We ran r2SCAN on an In atom (neighbours O at 2.12, 2.13, 2.14, 2.17 and 2.17 Å; nearest metal Zn at 2.97 Å; 5.96 Å from the defect) at an O vacancy holding one H (charge 0; as H on metal; the missing O was bonded to 1 In and 3 Zn; nearest metals Zn at 1.8 Å, Zn at 2.3 Å, Zn at 2.3 Å, In at 3.1 Å and Zn at 3.6 Å) in a-InGaZnO (In:Ga:Zn = 2:1:2) (remark: a learned potential made the glass; this form is never the stable one in HSE06) and found that its s contribution to the local spin moment in the PAW sphere is 0.002 electrons, its p component of the local spin magnetization in the PAW sphere is 0.002 electrons and its d-projected spin population within the atomic PAW sphere is 0.001 electrons.

We ran PBEsol on the band of the Si-O stretch of OH bonded to Si (mixed with the bend of OH bonded to Si; the lower in wavenumber of 2 such; one mode per cell) at the reacting site after the step O-MoCl4* + BEt3 → O-MoEtCl3* + BEt2Cl (earlier: MoCl5 binds at O-H and loses Cl as HCl) on (101) surface of α-cristobalite SiO₂ with 4.9 Q³ silanols/nm² (computational cell 1.6 nm² in area) (remark: not checked against measurements; the product may have lower forms) and found that its infrared band strength per cell for out-of-plane polarisation is 39 km/mol.

When the oxidation of the Si-Si bond in the silicon cluster model Si(OH)₃-SiH₂OH by H₂O₂ in aqueous solution (3 extra explicit H2O, [etchant] = 1 M, multistep oxidation pathway) is calculated with r2SCAN-D4/SMD//B3LYP-D4 (remark: this method missed its lab check; in ωB97M-V/SMD it lies below a neighboring minimum, so is no barrier from that side), the G_rel of the 2nd TS (H transfer, 25 °C, reference: reactants at infinite separation) is 41.7 kJ/mol.

When the reaction Co(acac)3* → Co(acac)2* + acac* on Si-terminated CoSi2(111) precovered with 4.0 Si per nm² (1.49 nm² cell, acac: acetylacetonate) is calculated with harmonic transition-state theory on r2SCAN+rVV10//rev-vdW-DF2 (remark: the same calculation in rev-vdW-DF2 missed its lab check on clean surfaces' barriers; DFT didn't follow the whole path), the log10(kf/s⁻¹) at 200 °C is 8.5, the log10(kf/s⁻¹) at 300 °C is 9.1, the log10(kf/s⁻¹) at 400 °C is 9.6 and the log10 of the probability of reaction per surface impingement from the gas at 300 °C is 0.0.

We ran PBEsol on rescaled r2SCAN geometries on an isolated 0.61 nm thick (112̄0) slab of Cu₂Al₃ (No. 164) (3-atomic-layer-thick film) and found that its DOS at EF is 0.280 states/(eV atom).

We ran r2SCAN with a full core hole on an O atom (neighbours Zn at 1.93 Å (which has 4 O), In at 2.07 Å (6 O), In at 2.08 Å (6 O), In at 2.29 Å (6 O)) in a-In-Zn-O (cation ratio In:Zn = 1:1) (defect-free, melt-quenched sample 7, broadened by 1 eV, energy scale aligned to the experimental peak of ZnO) (remark: such values missed their lab check; a learned potential made the glass) and found that its O K-edge absorption threshold (taken at a cross-section of 0.25 Mb) is 532.03 eV, its O K-edge absorption centroid position in the 528–548 eV window is 538.71 eV, its O K-edge XANES peak energy (peak 1 of 4) is 533.3 eV, its O K-edge absorption peak energy (2nd of 4 peaks) is 537.3 eV, its O K-edge absorption peak energy (3rd of 4 peaks) is 539.9 eV and its O K-edge NEXAFS peak position (4th of 4) is 542.2 eV.

We ran r2SCAN-D4/SMD//B3LYP-D4 on the aqueous cleavage of the Si-H bond of SiH2(CH3)-H (a cluster model of hydrogen-rich SiC or SiCO) by HF2⁻ (3 further explicit waters, etchant at 1 mol/L, associative path) (remark: this method missed its lab check) and found that its free energy of the pre-reaction complex with respect to the isolated reactants at 25 °C is 27.0 kJ/mol, its first transition-state free energy referenced to the reactants at infinite separation (silicon–fluorine bond formation, 25 °C) is 79.5 kJ/mol, its ΔG(INT) vs. separated reactants (adduct, 25 °C) is 73.6 kJ/mol and its relative free energy of the product complex (PC) at 25 °C, with the sum of the isolated reactants set to zero is -52.9 kJ/mol.

We ran LAK on r2SCAN geometries on an In atom (bonded to 6 O; 2.35 Å from the defect) at an O vacancy (charge +2; the missing O was bonded to 3 In and 1 Ga; nearest metals Ga at 2.0 Å, In at 2.3 Å, In at 2.4 Å, In at 2.9 Å and In at 3.5 Å) in amorphous In-Ga-Zn oxide (In:Ga:Zn = 10:1:1) (remark: such values missed their lab check, which had only other elements; a learned potential made the glass; includes a lasting rearrangement of the glass; the sign means little, as η is near 1) and found that its ¹¹⁵In nuclear quadrupole coupling constant (C_Q) is -248 MHz.

When a Zn atom (bonded to 3 O; to 4 O without the defect; 2.46 Å from the defect) at an O vacancy (charge 0; the missing O was bonded to 5 Zn; nearest metals Zn at 1.7 Å, Zn at 1.8 Å, Zn at 2.0 Å, Zn at 2.1 Å and Zn at 2.5 Å) in a-In-Zn-O (cation ratio In:Zn = 1:2) is calculated with LAK on r2SCAN geometries (remark: such values missed their lab check; a learned potential made the glass; it may ionize in a larger cell), the ⁶⁷Zn NQCC (C_Q) is 54.3 MHz.

We ran r2SCAN on the Ti_Si–v_C center in 4H-silicon carbide (minimum-energy configuration at every charge state) (remark: the spin is unsure; not checked against measurements) and found that its P_min (q = 0), lowest principal value of the elastic dipole tensor Pij (P > 0 for expansion) is -7.7 eV, its intermediate principal elastic dipole component, charge 0 (sign convention: positive = expansive) is -1.8 eV and its P1 in the 0 charge state (elastic dipole principal values ordered P1 ≥ P2 ≥ P3, positive for dilatation of the crystal) is 12.1 eV.

When diffusion of interstitial lithium in vanadium mononitride (No. 187) is calculated with r2SCAN (remark: a structure wasn't relaxed in its final electronic state), the q_Bader(Li) at the transition state is 0.80 e, the m_Li at the TS is 0.06 μ_B, the relaxation volume ΔV_rel at the transition state is 8.5 Å³, the d_min(Li-V) at the TS is 1.85 Å and the d_min(Li-N) at the TS is 2.02 Å.

We ran PBEsol on antipolar orthorhombic (Pbca) ZrO2 with Al on 12.5% of the cation sites and compensating vacancies on 3.12% of the O sites, with the dopants filling adjacent cation planes in turn, normal to the polar phase's a axis (relaxed lattice, Zr₂₈Al₄O₆₂ simulation cell) (remark: not checked against measurements; the polar phase is strongly distorted) and found that its energy relative to the polar orthorhombic Pca2_1 phase is 9.7 meV per formula unit.